With DFT-HSE06, we obtain for WAs2 (C2/m) (no spin) a volume per atom of 16.7 Å³ per atom.
Calculations on MgBeMn2Al4Mo3O16 (P3m1) with DFT-HSE06 yield a maximum local magnetic moment of 4.13 Bohr magnetons, a μ0M of 0.00 T and a lowest energy among non-FM spin configurations, referenced to FM of -10 meV per magnetic atom.
Calculations on Sr2Pb (Pnma) with DFT-r2SCAN yield a formation energy per atom of -0.72 eV per atom.
Calculations on MgTi10WO24 (Immm) with DFT-HSE06 yield a magnetic moment of 0.00 μB/atom.
Calculations on ZnTiMoO6 (R3) with r2SCANh yield a magnetic moment of 0.00 μB/atom.
Calculations on Ca2SnO4 (Pbam) with DFT-HSE06 yield a computed direct band gap of 4.62 eV. Experimentally, Ca2SnO4 (Pbam) has a band gap of 5.05 eV.
Calculations on hexagonal Bi2Ge2Te5 (P-3m1) with DFT-HSE06 yield a computed direct band gap of 1.03 eV.
Calculations on Pb4MgS5 (R-3m) with DFT-HSE06 yield a computed band gap of 0.71 eV.
Calculations on InGaAl8Bi2Sb8 (P3m1) (temperature: 300) with DFT-r2SCAN yield a lattice contribution to the thermal conductivity at 300 K, maximized over direction (Boltzmann equation, r2SCAN functional) of 20.99 W/mK, a direction-averaged phonon thermal conductivity of the isotopically pure crystal at 300 K from the Boltzmann transport equation with r2SCAN of 16.86 W/mK, a relative weight of four-phonon processes in the scattering of heat-conducting phonons at 300 K (r2SCAN Boltzmann transport) of 20.8 %, a thermal-conductivity-weighted median phonon mean free path at 300 K from r2SCAN BTE calculations of 134.3 nm, a r2SCAN-BTE κl ∥ a at 300 K of 20.99 W/mK and a r2SCAN lattice thermal conductivity κL in the b direction at 300 K from the phonon Boltzmann equation of 20.99 W/mK.
Calculations on YNb3O6 (P6322) with r2SCAN, of the electrons alone, at long wavelengths yield a n_max − n_min of 1.128 and an index of refraction of 2.883.
Calculations on CaMg5Ta2O2N6 (P4bm) with DFT-r2SCAN yield a formation energy per atom of -1.64 eV per atom.
With DFT-r2SCAN, we obtain for a (111) slab of pyrite-type ruthenia a work function φ of 5.67 eV. Experimentally, RuO2 (P42/mnm) has a work function of 4.95 eV (uniformly oxidised above 600 C).
Calculations on MgHgSi2P4 (I-4) with DFT-HSE06 yield a computed band gap of 2.20 eV.
With BEEF-vdW, we obtain for Ba2Bi6O8Se3 (P-4m2) a magnetic moment of 0.00 μB/atom.
Calculations on the (10-10) surface of Cs4Zn7Sn6Sb10 (R3c) with DFT-r2SCAN (remark: may be polar) yield an E_surf of 0.41 J/m^2.
Calculations on a (001) slab of ferric niobate (FeNbO4) (C2/m) with r2SCAN+U yield an E_surf of 0.69 J/m^2.
With DFT-r2SCAN, we obtain for ZnSiAsP (I212121) a magnetic moment of 0.00 μB/atom.
With DFT-r2SCAN, we obtain for LaAgOTe (R-3m) a formation energy per atom of -1.99 eV per atom.
Calculations on Tl4HgZn5Te8 (C2) (temperature: 300, mass of: Hg, mass: 65.4) with Boltzmann equation in r2SCAN, with Hg's mass set to 65.4 yield a relative coherence contribution to the lattice thermal conductivity at 300 K (BTE, r2SCAN, one element's mass changed) of 37.97 %, a r2SCAN BTE 4ph share of heat-carrying phonon scattering at T = 300 K with mass substitution on one element of 19.1 %, a mean free path above which phonons carry half of the heat at 300 K (Boltzmann transport equation, r²SCAN, altered mass for one element) of 28.4 nm, a lattice thermal conductivity along the a axis at 300 K from the Boltzmann transport equation in r2SCAN with the atomic mass of one element changed of 0.38 W/mK, a b-direction κph at 300 K from the Peierls–Boltzmann equation at the r²SCAN level, with one element assigned a different atomic mass of 0.37 W/mK and a r²SCAN Boltzmann transport lattice thermal conductivity κ_lat along c at 300 K with an artificial mass for one element of 0.47 W/mK.
With DFT-r2SCAN, we obtain for SrRh2O4 (Pnma) a bulk modulus of 191 GPa.
With Boltzmann equation in PET-MAD, on a structure that the potential relaxed and DFT didn't, we obtain for NaAg3Ni2O6 (R-3c) (temperature: 300) a coherence fraction κC/κL at 300 K (MLIP, BTE) of 4.07 %, a MLIP-BTE ratio of four-phonon to total scattering for heat-conducting modes at T = 300 K of 14.8 %, a phonon MFP at 50% of cumulative κL at 300 K from the Boltzmann transport equation with an MLIP of 28.0 nm, a 300 K lattice thermal conductivity (LTC) along a from the Peierls–Boltzmann equation using a machine-learned potential of 9.07 W/mK, a lattice thermal conductivity κb at 300 K from BTE calculations with an ML potential of 9.07 W/mK and a phonon thermal conductivity along the c axis at 300 K from the BTE with an ML potential of 13.42 W/mK.
With DFT-r2SCAN, we obtain for the (010) surface of Ag3In8Ga (C2) an E_surf of 0.64 J/m^2.
Calculations on ordered ZnI2.5Cl0.5 (C2/c) with r2SCANh yield a magnetic moment of 0.00 μB/atom.
Calculations on Cu24MgAl7S32 (Cmm2) with DFT-r2SCAN yield a bulk modulus of 87 GPa.